At the harmonic transition-state theory on optB88-vdW//rev-vdW-DF2 level, the reaction Si2H6* + Cl* → SiH3SiH2* + HCl* on Si-terminated Mo5Si3(110) (remark: the same calculation in rev-vdW-DF2 missed its lab check on barriers; only an estimate, as no saddle converged; a reactant or product has no intact minimum) shows a log10 of the backward rate constant in s⁻¹ (300 °C, per site at unit coverages) of 9.4.

According to rev-vdW-DF2, a bilayer of GaSe-type GaInS2 (S-In-Ga-S from the bottom) on SnS2 in AbC BaaB stacking (sites lettered from the bottom, anions in capitals, strained to a common lattice) (remark: not checked against measurements) has an energy relative to AbC AccA stacking of 7.33 meV per unit cell, an interlayer spacing between the facing atomic planes of 3.004 Å, an electrostatic potential step (vacuum above minus below) of 364.8 mV, an interlayer shear mode of rigid layers of 16.0 cm-1 and an interlayer breathing mode of rigid layers of 29.6 cm-1.

At the r2SCAN+rVV10//rev-vdW-DF2 level, the reaction Ru(CH3)Cp(CO)2* + O* → Ru(cyclo[CCHCHCHCH])(CH3)(CO)2* + OH* on Ru(0001) precovered with 10.1 O per nm² (1.59 nm² cell) (remark: the same calculation in rev-vdW-DF2 missed its lab check on clean surfaces' barriers) shows an activation barrier from the separately adsorbed reactants of 1.69 eV.

According to r2SCAN+rVV10//rev-vdW-DF2, the reaction Hf(NH2)F3* → Hf(NH2)F2* + F* on Hf/N-terminated HfN(100) (remark: this method puts whole depositions too far uphill) has a reaction energy (each species adsorbed separately) of 0.47 eV.

According to hybrid DFT (HSE06), Al on In's site next to Mo on In's site in bixbyite In2O3 [Ia-3] (charge +1, spin 1, on the In site with 6 O at a mean 2.18 Å and the In site with 6 O at a mean 2.19 Å, about C1 symmetry, nucleus: In with 6 O at 2.16 to 2.28 Å, 3.38 Å from the atom with the most spin) (remark: the isotropic part lacks core polarization) has an isotropic ¹¹⁵In hyperfine coupling a of 115 MHz and an axial ¹¹⁵In hyperfine coupling b (A∥ = a + 2b) of 1.76 MHz.

At the hybrid DFT (HSE06) level, a silver substitutional on germanium (Ag_Ge) in rutile germanium dioxide [#136] (net spin 0 μB at charge +1 and 1 μB at charge 0, in a metastable form at charge +1) (remark: such values missed their lab check) shows a relaxation energy (charge +1, from the geometry of charge 0) of 0.85 eV, a Huang Rhys factor (charge +1, from the geometry of charge 0) of 12, an effective phonon energy (charge +1, along the +1/0 configuration coordinate) of 63 meV, a relaxation energy (charge 0, from the geometry of charge +1) of 0.94 eV, a Huang Rhys factor (charge 0, from the geometry of charge +1) of 13 and an effective phonon energy (charge 0, along the +1/0 configuration coordinate) of 65 meV.

According to hybrid DFT (HSE06), a Si atom (bonded to 3 O at 1.56 to 1.58 Å; 2.0 Å from the defect's centre; 5.8 Å into the amorphous SiO2 from the interface) at an O vacancy (charge +2; 5.5 Å into the amorphous SiO2 from the interface) in a stack of GaN(1-100)–SiO₂ interface structure (remark: one small model of the interface) has an intrinsic-atomic-orbital (IAO) charge of Si (ground state) of 1.91 e.

According to HSE06 ΔSCF on r2SCAN geometries, an In atom (with a share of the trapped electrons; neighbours O at 2.16, 2.19, 2.27 and 2.32 Å; nearest metal In at 2.99 Å; 2.04 Å from the defect) at an O vacancy holding one H (charge -1; as H on metal; the missing O was bonded to 4 In; nearest metals In at 2.0 Å, In at 2.0 Å, In at 2.5 Å, In at 2.5 Å and Zn at 3.4 Å) in amorphous multicomponent oxide with In, Ga and Zn cations in a mole ratio of 10:1:1 (remark: not checked against measurements; a learned potential made the glass; it may ionize in a larger cell; metals trap two of the electrons, and in HSE06 such forms are almost never as stable as charge +1; without the cell's charged background, about 0.2 eV higher per unit of positive charge) has a core-level In 3d binding-energy shift (relative to its element's mean in the defect-free film) of -0.65 eV.

According to DD-r2SCAN, a defect pair of a carbon substitutional on silicon and a hydrogen interstitial defect (C_Si–Hᵢ) in low quartz (silica) (net spin 1 μB at charge 0 and 0 μB at charge -1, in a metastable form at charge 0) (remark: one charge is never the lowest (negative U)) has a transition level above valence band (0/-1) of 6.44 eV and a transition level below conduction band (0/-1) of 4.14 eV.

At the RPBE//rev-vdW-DF2 level, the reaction Co(iPr-amd)2(g) + 2/3 Si3H8(g) → CoSi2(s) + 2 HiPr-amd(g) + 5/3 H2(g) (HiPr-amd: N,N'-diisopropylacetamidine, iPr-amd: N,N'-diisopropylacetamidinate) (remark: this method missed its lab check, putting depositions too far uphill) shows an electronic reaction energy of -3.33 eV, a reaction free energy with each gas at 1 bar (200 °C) of -4.41 eV, a reaction free energy with each gas at 1 bar (300 °C) of -4.65 eV and a reaction free energy with each gas at 1 bar (400 °C) of -4.90 eV.

At the hybrid DFT (HSE06) level, a defect pair of substitutional nitrogen and substitutional sulfur (N_Si–S_Si) in diamond cubic silicon (in its lowest form at each charge) shows a transition level above the valence band top at a hydrostatic volume change of -1.5% (+1/0) of 1.046 eV, a transition level above the valence band top at a hydrostatic volume change of +1.5% (+1/0) of 1.077 eV, a transition level above the valence band top at -1% strain under uniaxial stress along [110] in the most favourable orientation (+1/0) of 0.989 eV and a transition level above the valence band top at +1% strain under uniaxial stress along [110] in the most favourable orientation (+1/0) of 1.047 eV.

According to hybrid DFT (HSE06), an N dangling bond (backed by three Ga) with added F near the interface of SiO2 on the polar faces of Al0.25Ga0.75N (1.1 Å into the Al0.25Ga0.75N from interface 2, the N face, (000-1), of Al0.25Ga0.75N against SiO2) (remark: one site in one model; the passivant also bonds to other atoms) has a net spin moment (charge state +1) of 1 μB, a length of the F atom's shortest bond, to N (charge state +1) of 1.366 Å, an intrinsic atomic orbital (IAO) charge of the F atom (charge state +1) of -0.08 e and a largest Hirshfeld spin of one atom, on N (charge state +1) of 0.70 μB.

According to HISS, a manganese substitutional on silicon (Mn_Si) in 3C-silicon carbide [#216] (net spin 3 μB at charge 0 and 4 μB at charge -1) has a mass-weighted displacement ΔQ between the charge states (0/-1) of 0.95 amu^½ Å and a largest displacement of an atom between the charge states (0/-1) of 0.08 Å.

At the RPBE on r2SCAN+rVV10 geometries level, single Nb atom on freestanding pristine monolayer 1T-PtS₂ (remark: not checked against measurements; at its deepest site the atom has taken the place of one Pt, which it pushed off) shows a barrier to pass through the sheet from its deepest site of 2.21 eV.

At the LAK ΔSCF on r2SCAN geometries level, an O atom (bonded to 1 Si at 1.86 Å, 2 Hf at 2.19 to 2.43 Å and 2 Ti at 2.42 to 2.43 Å; bonded to the added Si; 1.3 Å outside the electrode's outer plane that the polarization points towards) at Si on Ti's site (in the electrode's outer plane that the polarization points towards) in a stack of orthorhombic Hf0.5Zr0.5O2 between TiN(111) electrodes with 5.6 more O per nm² (remark: atoms' shifts narrowly missed their lab check; one small model of the interface; the oxide has a head-to-head domain wall) shows a core-level O 1s binding-energy shift (relative to the same atom without the defect) of 0.45 eV.

According to rev-vdW-DF2//r2SCAN+rVV10, the reaction O(surface) + Br2(g) → 2 Br(surface) + 1/2 O2(g) on initially bare bixbyite Y2O3(111), after replacing 1.5 O per nm² by 2 Br each (1.94 nm² cell) (remark: not checked against measurements) has a mean reaction energy (from zero up to this coverage) of -1.91 eV.

According to RPBE on r2SCAN geometries, vacancy-mediated migration of sodium in cubic TaC (tantalum carbide) [#225] (on Ta's site, paired with a vacancy of Ta) (remark: the same calculation in r2SCAN missed its lab check) has an activation energy of diffusion at a fixed vacancy concentration of 5.32 eV.

At the DFT (r2SCAN) level, interstitial B at the metastable form of the coincidence interface of Si-terminated NiSi2(111) with N-terminated TiN(111) (one solute atom per 0.88 nm², matched at 7:12 surface cells, rotated by 10.9°, TiN strained by -2.8% and -2.8%) (remark: not checked against measurements; an idealized interface, with no sites tried inside the TiN; the clean interface may be only metastable; the conductor would break within itself first; the fracture surfaces are metastable) shows a free-surface segregation energy from an interstitial site in bulk NiSi2 (negative if bound) (solute on the NiSi2 fracture surface) of -3.29 eV.

At the PBEsol + non-self-consistent spin-orbit coupling on rescaled r2SCAN geometries level, a self-supporting film (orientation (110), thickness 0.66 nm) of tetragonal Os₂Al₃ [#139] (3 atomic layers, 300 K, current along [1-10]) (remark: not checked against measurements) shows a ballistic conductance per width of 5.03 G₀/nm, a ballistic conductance per cross-sectional area of 0.591 ×10¹⁵ S/m², a ratio to the bulk's ballistic conductance per area of 1.07 and a ratio to the bulk's conductivity (at the same constant relaxation time) of 0.572.

According to DFT-PBEsol, interstitial B at the Σ5 (310)[001] symmetric tilt grain boundary in CsCl-type NiAl (one B atom per 0.52 nm² of boundary, pulled along its normal at 0 K with the lateral lattice held, 112-site bicrystal 5.7 Å across at its narrowest with boundaries 13 Å apart, strain counted from the clean bicrystal's length, tension positive) has a normal stress (at 18% strain) of 21.9 GPa.

At the r2SCAN molecular dynamics level, one impact of a neutral 25 eV Ne atom on free monolayer of h-BN (incident along the normal, aimed at a point 0.1 Å from the highest B atom, on a line that passes 0.10 Å from B at the top and 1.38 Å from N at the top, slab at 0 K) (remark: one trajectory, not a mean) shows a kinetic energy of the atoms that stay (at the run's end, after 185 fs) of 10.10 eV, a gain in potential energy (at the run's end, after 185 fs) of 11.66 eV and an energy carried off by the damping that stands for the surrounding solid (at the run's end, after 185 fs) of 1.61 eV.

According to ωB97M-V/C-PCM//B3LYP-D4, HCl-assisted H₂O₂ oxidation of the Si–H bond in Si(SiH₃)F₂-H in water (Si cluster model) (3 further explicit waters, etchant at 1 mol/L, its parts already together, multistep oxidation) (remark: this method missed its lab check; the change with temperature is unreliable) has a log10 of the Eyring rate per bond in s⁻¹ (80 °C, 1 mol/L of preassociated etchant) of -4.8.

According to dielectric-dependent range-separated hybrid r2SCAN, Ga on In's site beside a vacancy of Se in free-standing monolayer InSe (remark: such values missed their lab check) has a transition level above valence band (0/-1) of 2.59 eV, a transition level below conduction band (0/-1) of 0.59 eV, a transition level relative to the vacuum level (0/-1) of -4.36 eV, a transition level above valence band (-1/-2) of 3.24 eV, a transition level below conduction band (-1/-2) of -0.06 eV and a transition level relative to the vacuum level (-1/-2) of -3.71 eV.

According to hybrid DFT (HSE06), a Ge dangling bond (backed by two Ge and one Si) with added OH near the interface of SiO2 on relaxed Si0.25Ge0.75(001) (0.5 Å into the Si0.25Ge0.75 from interface 2) (remark: one site in one model; one charge is only metastable; a lower structure may be missing; the passivant doesn't stay bonded at the defect; the defect moves or rebonds away from this site; its rebonding leaves an atom further out short of a bond; this method missed its lab check) has a transition level above valence band of Si0.25Ge0.75 (0/-2) of 1.06 eV.